trigonal Ga₂Bi₂Se₅ (No. 164)
functional: optB88-vdW
electronic density of states near the Fermi level (within about 0.2 eV): 0.203 states/eV per atom

Li2HgSnS2Te2 (C2)
functional: r²SCAN
heat of formation: -0.71 eV atom⁻¹

hexagonal SrAg₂Sn₃ (No. 191)
functional: MS0
heat of formation: -0.31 eV atom⁻¹

tetragonal Sc₂ZrAs₃ (No. 139)
functional: r²SCAN
crystal density: 5.498 g/cm^3
average nearest-neighbor distance: 2.727 Å
a: 3.868 Å
c lattice constant: 16.39 Å
mean bond length between the Zr site and its 6 nearest neighbours: 2.733 Å

tetragonal CoIr₄Zn (No. 123)
functional: SCAN+rVV10
total magnetic moment per atom: 0.31 Bohr magnetons per atom

tetragonal NaLiBa₂Nb₄O₁₂ (No. 139), pressurized to 3 GPa
functional: r²SCAN
electronic density of states near the Fermi level (within about 0.4 eV): 0.177 states/eV per atom

hexagonal MgHf₂B₆ (No. 191)
functional: GGA-PBEsol
heat of formation: -0.75 eV atom⁻¹

hexagonal Ti₃Pd₂PtIn₃ (No. 189), under uniaxial strain of +1.2% in the [0001] direction
functional: GGA-PBEsol
total magnetic moment per atom: 0.13 Bohr magnetons per atom